Task: estimate the PBEsol result for iron at the manganese position in a sheet of CoMn<sub>2</sub>O<sub>6</sub> (16.7% Fe-doped) (remark: not the ground state).
Answer: thickness excluding van der Waals radii 1.925 Å, average distance from the impurity site to the 6 nearest atoms 1.859 Å and change in the in-plane area per atom -0.123 %

Q: What does HSE06 give for a neutral fluorine vacancy in a sheet of copper(III) fluoride (32-atom host supercell)?
A: The thickness excluding van der Waals radii is 2.207 Å, the mean radial shift ⟨Δr⟩ of the defect's first neighbours (negative if inward) is 0.176 Å and the largest atomic shift in the host crystal is 0.206 Å.

Q: What does PBEsol give for a neutral tellurium vacancy (next to 1 Mn and 2 Ti) in a sheet of MnTi<sub>2</sub>Te<sub>6</sub> (27-atom host supercell)?
A: The thickness excluding van der Waals radii is 3.664 Å, the mean radial shift ⟨Δr⟩ of the defect's first neighbours (negative if inward) is 0.290 Å and the largest atomic shift in the host crystal is 0.327 Å.

Task: estimate the HSE06 result for a neutral selenium vacancy (site 1 of 5) in a sheet of Sn<sub>4</sub>TiS<sub>5</sub>Se<sub>5</sub> (30-atom host supercell).
Answer: thickness excluding van der Waals radii 3.714 Å, mean radial shift ⟨Δr⟩ of the defect's first neighbours (negative if inward) 0.180 Å and largest atomic shift in the host crystal 0.557 Å

Task: estimate the HSE06 result for a neutral tin vacancy (next to 4 S and 2 Se) in a sheet of SnSSe (24-atom host supercell).
Answer: thickness excluding van der Waals radii 3.964 Å, mean radial shift ⟨Δr⟩ of the defect's first neighbours (negative if inward) -0.329 Å and largest atomic shift in the host crystal 1.421 Å

Task: estimate the r²SCAN result for a neutral arsenic-on-tellurium antisite (6-fold site) in a sheet of arsenic(III) telluride (35-atom host supercell) (remark: doubtful: the cells may differ in a second way, such as a distortion that only some of them made, so their differences needn't come from the stated change).
Answer: thickness excluding van der Waals radii 7.144 Å, mean radial shift ⟨Δr⟩ of the defect's first neighbours (negative if inward) -0.074 Å and largest atomic shift in the host crystal 0.430 Å

Task: estimate the r2SCAN+rVV10 result for a 2D form of monoclinic HPbOI (C2/m) (2L).
Answer: thickness excluding van der Waals radii 11.02 Å and mean layer spacing 6.824 Å

Task: estimate the r²SCAN result for a neutral iodine vacancy in a sheet of MnCa<sub>2</sub>I<sub>6</sub> (36-atom host supercell).
Answer: thickness excluding van der Waals radii 3.680 Å, mean radial shift ⟨Δr⟩ of the defect's first neighbours (negative if inward) 0.399 Å and largest atomic shift in the host crystal 0.511 Å

Q: What does PBEsol give for nitrogen at the oxygen position (site 3 of 3) in a sheet of NpSeO<sub>5</sub> (5% N-doped)?
A: The thickness excluding van der Waals radii is 3.418 Å, the average nearest-neighbor distance at the doped site is 1.720 Å and the change in the in-plane area per atom is -1.202 %.

Q: What does PBEsol give for a neutral lead-on-germanium antisite in a sheet of PbGe<sub>2</sub>Br<sub>6</sub> (27-atom host supercell)?
A: The thickness excluding van der Waals radii is 3.548 Å, the mean radial shift ⟨Δr⟩ of the defect's first neighbours (negative if inward) is 0.195 Å and the largest atomic shift in the host crystal is 0.252 Å.

Q: What does r²SCAN give for a neutral Te-on-Pt antisite in a sheet of PtTeCl2 (32-atom cell)?
A: The thickness excluding van der Waals radii is 6.822 Å, the mean radial shift ⟨Δr⟩ of the defect's first neighbours (negative if inward) is 0.344 Å and the largest atomic shift in the host crystal is 0.723 Å.

Task: estimate the r²SCAN result for a neutral S vacancy (site 3 of 6) in a sheet of TaSn3S6Se2 (36-atom cell).
Answer: thickness excluding van der Waals radii 3.509 Å, mean radial shift ⟨Δr⟩ of the defect's first neighbours (negative if inward) 0.704 Å and largest atomic shift in the host crystal 0.763 Å

Q: What does HSE06 give for a neutral tellurium vacancy (3-fold site) in a sheet of Te<sub>2</sub>Se (48-atom host supercell) (remark: doubtful: the cell may not be fully relaxed)?
A: The thickness excluding van der Waals radii is 3.755 Å, the mean radial shift ⟨Δr⟩ of the defect's first neighbours (negative if inward) is -0.009 Å and the largest atomic shift in the host crystal is 0.494 Å.

Task: estimate the PBEsol result for a (001) film of Au2Al (about 11 Å thick, with Cu for the outermost Au) (remark: doubtful).
Answer: thickness excluding van der Waals radii 8.432 Å

Task: estimate the r²SCAN result for a neutral antimony-on-indium antisite in a sheet of InSbSe<sub>3</sub> (35-atom host supercell).
Answer: thickness excluding van der Waals radii 6.716 Å, mean radial shift ⟨Δr⟩ of the defect's first neighbours (negative if inward) 0.098 Å and largest atomic shift in the host crystal 0.171 Å

Task: estimate the PBEsol result for aluminum at the molybdenum position in a sheet of MoNbS<sub>4</sub> (with 16.7% aluminum and +4% equibiaxial strain in the sheet plane).
Answer: thickness excluding van der Waals radii 3.057 Å, average distance from the impurity site to the 6 nearest atoms 2.521 Å and change in the in-plane area per atom 0.000 %